First-principles data

rhombohedral Sr4In2Ga intermetallic [R-3m, rhombohedral]; r2SCAN; μ0M 0.044 T; spin polarization P at the Fermi energy -85 %
orthorhombic yttrium rhodium germanide (Y3RhGe2) [Pnma, orthorhombic]; r2SCAN; μ0M 0.031 T; spin polarization P at the Fermi energy 47 %
FeCo5Ga2 [I4/mmm]; r2SCAN; μ0M 1.37 T; spin polarization P at the Fermi energy -17 %
PuPt4Au [F-43m]; r2SCAN; μ0M 0.47 T; spin polarization P at the Fermi energy 46 %
orthorhombic Sc6Co5Zn intermetallic [Immm, orthorhombic]; r2SCAN; μ0M 0.15 T; spin polarization P at the Fermi energy 25 %
cubic MoMnCo4 intermetallic [F-43m, cubic]; r2SCAN; μ0M 1.50 T; spin polarization P at the Fermi energy -15 %
MnUTe3 [Cmcm]; r2SCAN+rVV10; μ0M 0.58 T; spin polarization P at the Fermi energy 94 %
orthorhombic potassium lithium plutonium chloride (K2LiPuCl5) [Cmc2_1, orthorhombic]; r2SCAN+U; μ0M 0.28 T
orthorhombic Mn2FePt5 intermetallic [Cmmm, orthorhombic]; r2SCAN; μ0M 0.46 T; spin polarization P at the Fermi energy 37 %
orthorhombic As2Ba8P3 [Cmmm, orthorhombic]; r2SCAN+rVV10; μ0M 0.023 T; spin polarization P at the Fermi energy 66 %
monoclinic Rh2Pt8Sn intermetallic [C2/m, monoclinic]; r2SCAN; μ0M 0.22 T; spin polarization P at the Fermi energy -9 %
orthorhombic NiPt6Al intermetallic [Fmmm, orthorhombic]; r2SCAN; μ0M 0.20 T; spin polarization P at the Fermi energy -23 %
rhombohedral B2BaO6V [R-3, rhombohedral]; r2SCAN+U; μ0M 0.099 T
monoclinic potassium chromium thorium oxide (KCr2ThO8) [C2, monoclinic]; r2SCAN+U; μ0M 0.053 T; spin polarization P at the Fermi energy 100 %
NaCuMnSe2S [Cmcm]; r2SCAN; μ0M 0.31 T; spin polarization P at the Fermi energy 66 %
Ba3Sr3Ca [P63/m]; r2SCAN; μ0M 0.002 T; spin polarization P at the Fermi energy 44 %
tetragonal B2Fe2N3Sc3 [I4/mmm, tetragonal]; r2SCAN; μ0M 0.31 T; spin polarization P at the Fermi energy -6 %
tetragonal strontium manganese fluoride (Sr4MnF10) [I4/m, tetragonal]; r2SCAN+U; μ0M 0.26 T
rhombohedral Co3Ni intermetallic [R-3m, rhombohedral]; r2SCAN; μ0M 1.69 T; spin polarization P at the Fermi energy -68 %
tetragonal La4CoBi2 intermetallic [I4/mmm, tetragonal]; r2SCAN+rVV10; μ0M 0.014 T; spin polarization P at the Fermi energy 11 %
tetragonal Ti5Mn4Ag intermetallic [P4/mmm, tetragonal]; r2SCAN; μ0M 0.17 T; spin polarization P at the Fermi energy -47 %
monoclinic GePtSiY2 [C2/m, monoclinic]; r2SCAN; μ0M 0.056 T; spin polarization P at the Fermi energy 53 %
tetragonal YTa2Fe3 intermetallic [P4/mmm, tetragonal]; r2SCAN; μ0M 0.13 T; spin polarization P at the Fermi energy 11 %
tetragonal Ta2Ru3In intermetallic [P4/mmm, tetragonal]; r2SCAN; μ0M 0.046 T; spin polarization P at the Fermi energy 30 %